DFT results

| formula | case | method | p contribution to the site's PAW-sphere spin magnetisation [electrons] |
|---|---|---|---|
| monoclinic HfO₂ | nitrogen–yttrium defect pair (N(O)–Y(Hf)), charge +3, spin 1/2, on the O site with 3 Hf at a mean 2.08 Å, about C1 symmetry, nucleus: O with 1 N at 1.34 Å, 2 Hf at 2.20 to 2.49 Å and 1 Y at 2.30 Å, 1.34 Å from the atom with the most spin | HSE06 | 0.121 |